Simulation summary

Within DFT (PBEsol), the (001) surface of Na4UO5 (space group I4/m) (4.6 Å film) is found to have a theoretical direct gap Eg,dir of 2.246 eV.
Within r2SCAN meta-GGA, a neutral copper-site vacancy in tetragonal AuCuIn4 (space group P4/mmm, #123) (24-atom cell) is found to have a DOS near EF (about ±0.4 eV) of 0.335 states/eV per atom.
Within DFT (PBEsol), a neutral palladium-site vacancy (next to 1 Fe and 11 Pd) in tetragonal FePd8 (space group I4/mmm, #139) (27-atom cell) is found to have a mean outward displacement of first-shell atoms from the defect site of -0.034 angstrom and a maximum change in position of a host atom of 0.068 angstrom.
A neutral Sb-on-Mg antisite (site 2 of 2) in Mg2ScSbO6 (space group R3) (40-atom cell, from the pure elements) was studied in DFT (PBEsol), where its defect formation enthalpy ΔHf equals 6.54 eV.
A neutral indium-site vacancy (site 4 of 7) in monoclinic In7As5Sb2 (space group Cm, #8) (42-atom cell, from the pure elements) was studied in vdW-DF2 (remark: doubtful: it includes the strain energy of another functional's geometry), where its defect formation enthalpy ΔHf equals -0.12 eV.
Within DFT (PBEsol), a (0001)-oriented film of Au2Ag3 (about 12 Å thick ({111} on the underlying cubic axes), with Cu for the outermost Ag) is found to have a DOS near EF (about ±0.2 eV) of 0.313 states/eV per atom.
HfZr3Mn4Rh4Ge4 (space group P-43m) was studied in SOGGA11 (remark: doubtful: it includes the strain energy of another functional's geometry), where its formation enthalpy equals -0.55 eV per atom.
A neutral lanthanum-site vacancy in orthorhombic CaLaNi4In2 (space group Pmm2, #25) (32-atom cell) was studied in r2SCAN meta-GGA, where its DOS near EF (about ±0.4 eV) equals 0.765 states/eV per atom.
Within rVV10, Li substituting for Ta (site 1 of 2) in 4Hb-TaSe2 (space group P63/mmc) (1 in 12) is found to have a DOS near EF (about ±0.4 eV) of 0.579 states/eV per atom.
Within r2SCAN meta-GGA, Hf7TiIr4 (space group Cm) (close pair) (remark: doubtful: the cells may differ in a second way, such as a distortion that only some of them made, so their differences needn't come from the stated change) is found to have an E_int of the pair (< 0 for attraction) of -0.403 eV.
cubic Hf3Si (space group Pm-3m, #221) was studied in r2SCAN+SOC, where its theoretical band gap equals 0.00 eV.
Within DFT (PBEsol), TlPtAsO6 (space group P312) is found to have an atomic volume of 11.8 Å³ per atom.